Computed values

Q: What does DFT-PBEsol give for a neutral Sr vacancy in SrAgCrSe3 (P21/m) (24-atom cell) (remark: doubtful: the moment doesn't fit the electron count, so bands are partly filled on this k-mesh)?
A: The M_tot per cell is 10.69 Bohr magnetons and the maximum local spin moment is 2.876 Bohr magnetons.

Task: estimate the r²SCAN+D3(BJ)-ATM result for a neutral P-on-In antisite defect (site 1 of 3) in GaIn7P8 (Fmm2) (32-atom cell).
Answer: M_tot per cell 0.000 Bohr magnetons and maximum local spin moment 0.000 Bohr magnetons

Task: estimate the DFT-HSE06 result for AlNi2SiGe2 (P1).
Answer: density of states within about 0.4 eV of the Fermi energy 0.180 states/eV per atom and E_mix (ref. Ni2AlGe3 and Ni2AlSi3, both C2221) 10.11 meV/atom

Q: What does PET-MAD-S 1.6 (machine-learned potential) give for CuBeSeTe (Cc)?
A: The E_f is -0.37 eV per atom.